Computed values

According to hybrid DFT (HSE06), the Y2SnC (11-20) surface (space group R-3m, rhombohedral) (7.2 Å film) (remark: doubtful: it includes the strain energy of another functional's geometry) has a surface energy of 1.25 J/m2.
According to N12, the point defect Ba_Ca (4-fold site) in Ca5Ga3 (space group Fmmm, orthorhombic) (1 in 20) (remark: doubtful: it includes the strain energy of another functional's geometry) has a substitution energy of 0.35 eV.